1. TaCo (#62): DFT (r2SCAN) highest magnetic moment on any atom 0.98 μB, saturation magnetic polarisation J_s 0.00 T, spin polarization ratio at the Fermi energy (absolute value) 0.00 %, energy of the lowest non-ferromagnetic order relative to the ferromagnetic state -27 meV per magnetic atom
2. Cs9AlTe2F8 (#164): hybrid DFT (HSE06) V/N 31 Å³/atom
3. HfGeSe (P4/nmm): r2SCAN+rVV10 shear modulus μ 81 GPa, E 199 GPa
4. La2Ti3O9 (#165): DFT (r2SCAN) formation enthalpy -3.5 eV atom⁻¹
5. HfSiO4 (I41/amd), start: r²SCAN: G0W0@r2SCAN lowest direct QP gap from one-shot GW starting from r2SCAN 8.60 eV, energy difference between the lowest direct and fundamental quasiparticle gaps (G₀W₀, r²SCAN starting point) 0.37 eV
6. YCu2ScO4 (#166): optB86b-vdW net magnetic moment μ 0.0 μ_B/atom
7. CsMgSiTe3 (#162): r2SCAN+rVV10 bulk elastic modulus 28 GPa
8. YIn7O12 (#146): DFT (r2SCAN) shear modulus μ 66 GPa, E 175 GPa
9. NiBe (Pm-3m): r2SCAN, from the Fermi surface mean free-carrier plasma frequency ω_pl 6.59 eV
10. Ba2Ir4Al18H (#38), no spin: DFT (r2SCAN) V/N 19 Å³/atom
11. TaNbC (P21/m): DFT (r2SCAN) shear modulus μ 130 GPa, E 334 GPa
12. ZrBr2 (#2), (110)-oriented surface: r2SCAN+rVV10 γ_surf 0.2 J/m2
13. BaRu2Ge2 (#139): r2SCANh formation enthalpy -0.6 eV atom⁻¹
14. Ca3Pd15Bi2 (#194): BEEF-vdW net magnetic moment μ 0.0 μ_B/atom
15. AgSc31Se32S16 (#1): r2SCANh V/N 23 Å³/atom
16. RuOs (P-6m2): DFT (r2SCAN) shear modulus μ 243 GPa, E 602 GPa